DFT results

compound; system; theory; remark; core-level Br 3d5/2 binding energy (from the vacuum level of the adsorbate-free surface, calibrated to one measured line) [eV]
α-cristobalite SiO2(101) with 4.9 Q³ silanols/nm²; "Br atom (bonded to Ga; accepting an H bond from O; one of 3 alike) of intact adsorbed GaBr3, adsorbed at an areal density of 0.61/nm²"; r2SCAN ΔSCF on r2SCAN+rVV10 geometries; its lab check passed, but had no case like this; 75.19